Simulation summary

compound; symmetry; theory; result
Nd2CoMnO6; P21/c; r2SCAN+U; "one-dimensional rms displacement of Nd atoms at 298 K 0.068 Å; one-dimensional rms displacement of Co atoms at 298 K 0.063 Å; one-dimensional rms displacement of Mn atoms at 298 K 0.055 Å; one-dimensional rms displacement of O atoms at 298 K 0.078 Å"
RaFe2Se4; No. 87; r2SCAN+rVV10; "one-dimensional rms displacement of Ra atoms at 298 K 0.161 Å; one-dimensional rms displacement of Fe atoms at 298 K 0.109 Å; one-dimensional rms displacement of Se atoms at 298 K 0.120 Å"
SrV2(P2O7)2; P-1; r2SCAN+U; "one-dimensional rms displacement of Sr atoms at 298 K 0.122 Å; one-dimensional rms displacement of V atoms at 298 K 0.068 Å; one-dimensional rms displacement of P atoms at 298 K 0.070 Å; one-dimensional rms displacement of O atoms at 298 K 0.097 Å"
CsLa2CuTeS3; No. 63; r2SCAN+rVV10; "one-dimensional rms displacement of Cs atoms at 298 K 0.133 Å; one-dimensional rms displacement of La atoms at 298 K 0.090 Å; one-dimensional rms displacement of Cu atoms at 298 K 0.154 Å; one-dimensional rms displacement of Te atoms at 298 K 0.111 Å; one-dimensional rms displacement of S atoms at 298 K 0.099 Å"